First-principles data

According to DFT (r2SCAN), Er2Mg (I4/mmm) has a formation energy per atom of -0.04 eV per atom. At the DFT (r2SCAN) level, Pu2N2Se (P-3m1) shows a formation energy per atom of -1.70 eV per atom. At the r²SCAN+rVV10 level, Ba₂P (Pnnm) shows a formation energy per atom of -1.00 eV per atom. According to DFT (r2SCAN), Sr5Ge2P (I4/mcm) has a formation energy per atom of -0.80 eV per atom. At the DFT (r2SCAN) level, La₂RuSi₂ (C2/m) shows a formation energy per atom of -0.79 eV per atom. According to DFT (r2SCAN), CrGeOS (P1) has a formation energy per atom of -0.93 eV per atom. According to DFT (r2SCAN), Sr2Ga (Cmcm) has a formation energy per atom of -0.32 eV per atom. According to r²SCAN+rVV10, Na₂MgPaTe₄ (P2/m) has a formation energy per atom of -1.11 eV per atom. At the r²SCAN+rVV10 level, Cs₆Br₃Cl₂ (C2/m) shows a formation energy per atom of -1.92 eV per atom. According to DFT (r2SCAN), Y₃GaN (Cmcm) has a formation energy per atom of -1.09 eV per atom. At the MS2 level, IrSn2 (Fm-3m) shows a formation energy per atom of -0.32 eV per atom. At the r²SCAN0 level, BaEr₂ZnO₅ (Pnma) shows a formation energy per atom of -3.25 eV per atom. According to r²SCAN+U+rVV10, FrMn(O₂)Cl₃ (Pcca) has a formation energy per atom of -1.30 eV per atom. According to r²SCAN+rVV10, Rb₄U₃S₁₀ (Cmmm) has a formation energy per atom of -1.57 eV per atom. At the r²SCAN+rVV10 level, MnZr₆Br₁₂ (R3̄) shows a formation energy per atom of -1.43 eV per atom. At the r²SCAN+U+rVV10 level, CsCoPuCl₆ (P2₁) shows a formation energy per atom of -1.91 eV per atom. At the r²SCAN+rVV10 level, Cs3AuCl (P21/m) shows a formation energy per atom of -1.00 eV per atom. According to DFT (r2SCAN), Pu₂(CN₂)N₂ (P3̄m1) has a formation energy per atom of -1.09 eV per atom. According to r²SCAN0, A15 V3Ga (Pm-3n) has a formation energy per atom of -0.67 eV per atom. According to DFT (r2SCAN), Y₄C₂Sb (Cmcm) has a formation energy per atom of -0.72 eV per atom. According to DFT (r2SCAN), Ag₂RhV₂Se₆ (P1̄) has a formation energy per atom of -0.59 eV per atom. At the r²SCAN+rVV10 level, GeNbSe₄ (P2₁) shows a formation energy per atom of -0.60 eV per atom. According to PBE0, BiMnO₃ (C2/c) has a formation energy per atom of -1.49 eV per atom. According to r²SCAN+rVV10, corrected for spin-orbit coupling, Laves phase CsBi₂ (Fd3̄m) has a formation energy per atom of -0.45 eV per atom.